Calculated properties

CH$_2$C* dissociation to CHC* and H* on NiSi(010) with mixed Ni/Si termination (indexed with b < a < c) / RPBE//rev-vdW-DF2 (remark: not checked against measurements) / energy of reaction with all species adsorbed separately: 0.75 eV
tantalum mononitride (TaN) (Fm$\bar{3}$m, #225), substrate-free layer, 0.78 nm thick, parallel to the (110) plane, 5-layer slab at 300 K, current in the [1$\bar{1}$0] direction, from site projections within atomic spheres / DFT (r2SCAN) (remark: magnetic here, unlike the bulk, perhaps spuriously) / fraction of the ballistic conductance carried by layer 1 from the top (Ta/N): 24.8 % / fraction of the ballistic conductance carried by layer 2 from the top (Ta/N): 17.5 % / fraction of the ballistic conductance carried by layer 3 from the top (Ta/N): 15.3 %
amorphous HfO$_2$ with no surface termination, recoil ejection of Hf from the surface, kick along the outward normal to the Hf atom, which has 5 Hf-O bonds to the surface and lies 1.85 Å below the highest atom, 1.19 nm² cell at 0 K, one trajectory after a recoil of 19.41 eV, the departing fragment being the kicked atoms with any ligands that hung on them, less any that have broken away / r²SCAN molecular dynamics (remark: may be off, as the trajectory didn't conserve energy well; a learned potential made the glass) / backward pull on the departing fragment at 136.15 fs: 3.99 eV/Å / backward pull on the departing fragment at 196.42 fs: -1.81 eV/Å / backward pull on the departing fragment at 253.88 fs: 1.49 eV/Å
low-cristobalite SiO$_2$(101) with surface fluorine at an areal density of 4.9 nm⁻², C atom (bonded to 3 H and N; one of 8 alike) of intact adsorbed Sn(NMe2)4, adsorbate coverage of 0.61 per nm² / r²SCAN on r²SCAN+rVV10 geometries / ground-state QTAIM charge of C: 0.38 e / C Bader charge (core-hole state, incl. hole charge): -0.75 e / core-hole-induced increase in the adsorbate's Bader electron count (overestimates CT): 0.06 / initial-state ΔBE(C 1s) range across like atoms (max − min): 0.59 eV
β-gallia (C2/m, #12), complex formed by a H interstitial defect and a substitutional C impurity at the O site, at the O site with 3 Ga neighbors (average distance 1.91 Å), spin moment 0 μB in the +3 charge state and 1 μB in the +2 charge state, with the +3 charge state in a metastable structure / DD-r²SCAN (remark: it has rearranged away from the named sites; one charge is never the lowest (negative U)) / (3+/2+) triple donor level above the valence band: 2.54 eV / (3+/2+) triple donor level below the conduction band: 3.00 eV
AlCl₃(ads) on θ-CuAl₂(001) (Al-term., 6.8 I/nm² preadsorbed), 1.46 nm² cell / r²SCAN+rVV10//rev-vdW-DF2 (remark: the same calculation in rev-vdW-DF2 missed its lab check on clean surfaces; the surface itself rearranges; it binds differently on the clean surface) / ΔΔE_ads vs. clean surface (positive = weaker binding): 0.97 eV
near-interfacial nitrogen vacancy in the Si$_2$N$_2$O/Si(001) system, 0.2 Å into the Si from interface 1, at a site bonded to 3 Si, Fermi level at the VBM of Si, against N2 molecules / hybrid DFT (HSE06) (remark: one site in one model; not checked against measurements) / formation energy of the 0 charge state: 3.83 eV / formation energy of the -1 charge state: 4.59 eV
gaseous Mg(OH)(OMe), name: hydroxo(methoxo)magnesium / binary-encounter-Bethe (BEB) theory on G0W0 levels//ωB97X-D3(BJ) (remark: not checked against measurements) / total electron ionization cross section at 70 eV: 9.80 Å² / total electron ionization cross section at 100 eV: 9.65 Å² / total electron ionization cross section at 200 eV: 7.83 Å² / total electron ionization cross section at 500 eV: 4.68 Å² / total electron ionization cross section at 1000 eV: 2.86 Å²
reaction Ru(MeCp)2* → Ru(cyclo[C(CH2)CHCHCHCH])(MeCp)* + H* on Ru(0001) precovered with 7.5 O per nm², supercell area of 1.59 nm² / RPBE//rev-vdW-DF2 (remark: the barrier may be too high, as the path starts above the reactants' lowest state; any barrier to entering the layer is left out) / E$_a$,app (from the gas-phase reactant): 1.64 eV
bare rutile GeO$_2$(110), ordered monolayer of the amine C8H19N (R-NH2 → RNH2*, R = octyl), areal density 3.74 nm⁻², 2-molecule supercell / r²SCAN+rVV10 on rev-vdW-DF2 geometries (remark: not checked against measurements; sensitive to the slab's thickness) / reaction energy per molecule relative to the uncoated surface and gas-phase molecules (negative = favorable): -2.32 eV
transition state in the aqueous cleavage of the Ge-H bond of GeH3-H by water (helped by H3PO4), 3 further explicit waters, etchant at 1 mol/L, direct path with no adduct; at this point: Ge-O forms, Ge-H breaks and 2 H transfers / B3LYP-D4/C-PCM / distance between the central Ge and the leaving H: 1.841 Å / magnitude of the unstable-mode frequency: 478 cm^-1 / d(Ge–O) of the forming bond: 2.217 Å / angle θ between the incipient bond and the bond to the leaving group (LG): 174 °
ordered Hf$_{0.5}$Zr$_{0.5}$O$_2$ (Pc, #7), complex formed by a Zr monovacancy and a substitutional W impurity at the Hf site, polar orthorhombic phase, Hf and Zr in alternate (001) planes, charge -1, spin 1/2, about C1 symmetry, nucleus: W with 7 O at 1.82 to 2.38 Å, part of the defect, 4.86 Å from the atom with the most spin / hybrid DFT (HSE06) (remark: this charge is never the stable one) / N↑ − N↓ in the atom's Voronoi cell: 0.000 electrons
Si on As's site with added H near the interface of Al2O3 on As-terminated In0.5Ga0.5As(001), 3.8 Å beneath the top (001) surface of In$_{0.5}$Ga$_{0.5}$As, As-terminated, in contact with Al$_2$O$_3$, interface 1 / HISS (remark: one site in one model; a metastable level in HSE06; the passivant doesn't stay bonded at the defect; its depth differs with its charge; the same calculation in HSE06 missed its lab check) / Fermi level position above the In$_{0.5}$Ga$_{0.5}$As VBM where the stable charge state changes between -1 and -2: 0.75 eV
heterostructure of monolayer PtSe$_2$ on polar monolayer CuBiP$_2$Se$_6$, (√3×√3)R30° on (1×1), polar layer strained to fit, with PtSe$_2$ on its Cu-bearing face and its dipole pointing toward that face / r²SCAN+rVV10 (remark: not checked against measurements) / layer-layer binding energy: 18.36 meV/Å^2 / interlayer spacing d (between the facing atomic planes): 3.160 Å / electrostatic potential step ΔV (upper minus lower vacuum): 0.107 V / electron transfer to PtSe$_2$ from the polar layer: 6.25 ×10¹² cm⁻²
mixed NH$_2$/NH$_3$-terminated AlN(0001), 3:1 NH$_2$:NH$_3$ over the top Al atoms, one impact of a neutral 25 eV Ar atom, perpendicular incidence, path missing H (0.5 Å above the top) by 0.88 Å and H (0.3 Å above the top) by 0.77 Å, slab temperature 0 K, depth origin at the host's highest atom, increasing downward / r²SCAN molecular dynamics (remark: the total energy wasn't well conserved; one trajectory, not a mean) / potential energy change ΔV at 110.2 fs along the trajectory: 12.52 eV / potential energy change ΔV at 138.3 fs along the trajectory: 8.51 eV / potential energy change ΔV at 159.3 fs along the trajectory: 9.40 eV / potential energy change ΔV at 177.6 fs along the trajectory: 11.24 eV / potential energy change ΔV at 195.2 fs along the trajectory: 9.72 eV / potential energy change ΔV at 235.8 fs along the trajectory: 7.74 eV
a-InGaO (In:Ga = 3:1), O atom (bonded to 3 In and 1 Ga; 3.47 Å from the defect) at an O vacancy holding one H (charge -1; as H on metal; the missing O was bonded to 4 In; nearest metals In at 1.7 Å, In at 2.3 Å, In at 2.4 Å, In at 2.7 Å and In at 3.2 Å) / HSE06 on r²SCAN geometries (remark: such values missed their lab check; a learned potential made the glass; it may ionize in a larger cell; metals trap two of the electrons, and in HSE06 such forms are almost never as stable as charge +1) / nuclear quadrupole coupling constant C_Q of ¹⁷O: -2.12 MHz
bare Mo(110), C atom (bonded to H, N and C, and to Mo of the surface; one of 2 alike) of intact adsorbed imidazole, coverage 0.89 per nm² / RPBE ΔSCF on r²SCAN+rVV10 geometries (remark: not checked against measurements) / core-level C 1s binding-energy shift (relative to C bonded to H, C and N in gaseous imidazole, a mean over 2 such atoms, after adding the adsorbate-free surface's work function): -1.83 eV
titanium diboride (TiB$_2$) (P6/mmm, #191), vacancy-assisted Nb migration, Ti-site substitutional–vacancy pair, vacancy also on the Ti site / RPBE on r²SCAN geometries (remark: not checked against measurements; may not be converged with the cell's size) / E$_b$(solute–vacancy), with E$_b$ > 0 for attraction: 0.25 eV
Si(111), with one H on each top Si atom, etch step (*Si)3SiH + NF2(g) → (*Si)3Si• + NHF2(g) (NF2• taking H), 1.15 nm² cell / rev-vdW-DF2//r²SCAN+rVV10 (remark: r2SCAN+rVV10 missed its lab check on barriers; semilocal DFT tends to lower or remove radicals' barriers) / intrinsic activation barrier (referenced to the adsorbed reactants): 0.27 eV / ΔE‡ measured from the separated reactants: 0.17 eV / reverse activation energy relative to the adsorbed products: 0.25 eV / effective barrier (largest energy rise from an earlier to a later state along the pathway, including desorption): 0.27 eV
hydroxylated α-Al$_2$O$_3$(0001) surface bearing 15.3 bridging OH per nm², reaction O-H* + AlHMe2 → O-AlMe2* + H2 (first ligand exchange), cell area 1.37 nm² / r²SCAN+rVV10 (remark: other bonds change too) / ΔZPE (adsorbed reactants → transition state): -0.10 eV / ΔZPE (separated reactants → transition state): -0.01 eV / ΔZPVE from isolated reactants to isolated products: -0.13 eV
C$_2$H$_5$ adsorbed on the Ir(111) surface with 1.9 preadsorbed EtCp ligands per nm², supercell area of 1.61 nm² / rev-vdW-DF2 (remark: this method missed its lab check on clean surfaces) / ΔE$_{form}$ (ref. CH$_4$(g) and H$_2$(g)): 0.80 eV
amorphous indium gallium zinc oxide with an atomic ratio of In:Ga:Zn = 3:2:1, O atom (bonded to 1 In and 3 Ga; to 3 Ga without the defect; 2.56 Å from the defect) at interstitial H (charge +1; as a hydroxyl; nearest metals Ga at 2.4 Å, Ga at 2.6 Å, Ga at 2.6 Å, In at 2.6 Å and In at 2.9 Å) / LAK on r²SCAN geometries (remark: such values missed their lab check; a learned potential made the glass) / nuclear quadrupole coupling constant C_Q of ¹⁷O: 3.77 MHz
monoclinic zirconium oxide, complex formed by a substitutional Ta impurity at the Zr site and a substitutional Sr impurity at the Zr site, 0 charge state, S = 1/2, symmetry close to C1 / r²SCAN on HSE06 geometries (remark: this charge is never the stable one) / total spin population on the O atoms: 1.01 electrons / total spin population on the Sr atoms: 0.02 electrons / total spin population on the Ta atoms: 0.00 electrons / total spin population on the Zr atoms: -0.03 electrons
low-density a-InGaZnO$_4$ (ρ = 5.24 g/cm³), Zn atom (neighbours O at 1.94, 1.95, 2.08 and 2.08 Å; nearest metal Zn at 3.09 Å; 2.57 Å from the defect) at interstitial H (charge +1; as a hydroxyl; nearest metals Zn at 2.5 Å, Zn at 2.6 Å, Ga at 3.3 Å, Zn at 3.4 Å and In at 3.4 Å) / DFT (r2SCAN) (remark: not checked against measurements; a learned potential made the glass; includes a lasting rearrangement of the glass; without the cell's charged background, about 0.2 eV higher per unit of positive charge; with the core hole its sign may differ) / initial-state Zn 1s core-level binding energy shift relative to the Zn average in the defect-free film: 0.04 eV / ΔE$_B$(Zn 1s, initial state) with respect to the same site in the defect-free cell: -0.22 eV